Simulation summary

Q: What does r2SCANh give for the neutral point defect $\mathrm{Vac_{Br}}$ (4-fold site) in Na$_2$SnBr$_4$ [Cmmm, No. 65] (supercell size: 28 atoms)?
A: The calculated widest gap near the Fermi level is 1.646 eV, the calculated gap between filled and empty levels is 1.125 eV, the net spin moment of the cell is 1 μB and the largest spin moment on one atom is 0.188 μB.

Task: estimate the LDA result for Li$_3$AlGa$_2$O$_6$ [C2/m, No. 12].
Answer: calculated widest gap near the Fermi level 4.523 eV and calculated gap between filled and empty levels 4.523 eV

Q: What does r2SCANh give for the neutral point defect $\mathrm{Vac_{O}}$ (site 2 of 3) in Cr$_3$Mn$_3$O$_8$ [C2/m, No. 12] (supercell size: 28 atoms) (remark: not the ground state; doubtful)?
A: The calculated widest gap near the Fermi level is 0.946 eV and the calculated gap between filled and empty levels is 0.946 eV.

Q: What does AM05 give for the point defect $\mathrm{Se_{Cl}}$ in KClF$_2$ [R$\bar{3}$m, No. 166] (sublattice concentration 1/8)?
A: The calculated widest gap near the Fermi level is 1.530 eV and the calculated gap between filled and empty levels is 0.000 eV.